At the r2SCAN level, Cu_Mo substitutional defect at the coincidence-site interface of tetragonal-phase MoSi2(110) and N-terminated TiN(111) (one solute atom per 0.71 nm², matched at 4:9 surface cells, rotated by 0.1°, TiN strained by 0.9% and 0.6%) (remark: not checked against measurements; an idealized interface, with no sites tried inside the TiN; the fracture surfaces are metastable) shows a free-surface segregation energy from a substitutional site in bulk MoSi2 (negative if bound), solute on the MoSi2 fracture surface of -4.12 eV.